Calculated properties

r2SCAN meta-GGA predicts that orthorhombic W3NaO8 [Amm2] has a formation energy from the elements of -2.22 eV/atom.
r2SCAN meta-GGA predicts that orthorhombic Zr6ZnS4 [Cmcm] has a formation energy from the elements of -1.33 eV/atom.
r2SCAN meta-GGA gives RbTaO3 [R3m] a formation energy from the elements of -2.83 eV/atom.
HSE06 hybrid DFT gives Ca2Mo3O8 [P63mc] a formation energy from the elements of -2.33 eV/atom.
r²SCAN+rVV10 predicts that orthorhombic Ga2TcGe [Cmce] has a formation energy from the elements of -0.02 eV/atom.
HSE06 hybrid DFT predicts that monoclinic TaY2LiO6 [P21/c] has a formation energy from the elements of -3.26 eV/atom.
r2SCAN meta-GGA predicts that tetragonal ZnAu5Si [P4/mmm] has a formation energy from the elements of -0.06 eV/atom.
r2SCAN meta-GGA predicts that B2 MgTl [Pm-3m] has a formation energy from the elements of -0.03 eV/atom. As measured, it has a formation enthalpy of -12 kcal/mol (298 K).
r²SCANh gives monoclinic TiBaOF4 [Pc] a formation energy from the elements of -3.92 eV/atom.
r²SCAN+rVV10 gives Ca2CdSb2 [Cmc21] a formation energy from the elements of -0.96 eV/atom.
r2SCAN meta-GGA gives trigonal InLiSeS [P3m1] a formation energy from the elements of -1.02 eV/atom.
r2SCAN meta-GGA gives monoclinic Nb3ZnMgLiN6 [C2] a formation energy from the elements of -0.98 eV/atom.
DFT (PBEsol) predicts that hexagonal SnRh [P-62m] has a formation energy from the elements of -0.49 eV/atom.
HSE06 hybrid DFT gives orthorhombic MgI2 [Ibam] a formation energy from the elements of -1.17 eV/atom. In the lab, MgI2 (P-3m1) shows a formation enthalpy of -363.8 kJ/mol (298 K).
r2SCAN meta-GGA predicts that trigonal VO2 [P-3m1] has a formation energy from the elements of -2.42 eV/atom. In experiments on VO2 (P21/c), the formation enthalpy is -172 kcal/mol (298 K).
r²SCANh gives KBi(IO3)3(OH) [P-1] a formation energy from the elements of -0.72 eV/atom.
r²SCAN+rVV10 predicts that rhombohedral Sb2TeSeS [R3m] has a formation energy from the elements of -0.23 eV/atom.
r2SCAN meta-GGA predicts that rhombohedral GaFe3GeTe3 [R3m] has a formation energy from the elements of -0.16 eV/atom.
r2SCAN meta-GGA gives YC7 [C2/m] a formation energy from the elements of -0.10 eV/atom.
r²SCAN+U predicts that tetragonal MnF4 [I41md] has a formation energy from the elements of -2.43 eV/atom. In experiments on MnF4 (phase not stated), the formation enthalpy is -1108 kJ/mol (298 K).
r2SCAN meta-GGA gives orthorhombic ZnMg2N2 [Ibca] a formation energy from the elements of -0.65 eV/atom.
r2SCAN meta-GGA gives tetragonal Ir4TiLa2Si3 [P-4m2] a formation energy from the elements of -1.09 eV/atom.
r2SCAN meta-GGA gives Ta3O7F [Cmmm] a formation energy from the elements of -3.16 eV/atom.
r2SCAN meta-GGA predicts that melilite-type Al2Ca2GeO7 has a formation energy from the elements of -2.98 eV/atom.